DFT results

Crystal & Symmetry & Case & Method & Remark & Result \\
\hline
cubic AlNiCo2 & Fm-3m & -1.6% axial strain in the [111] direction & SCAN & doubtful & V/N 10.8 Å^3/atom \\
monoclinic C2I4O2Pt2 & C2/c & external pressure of 1 GPa & rVV10 & doubtful & average electron effective mass 1.58 m₀ \\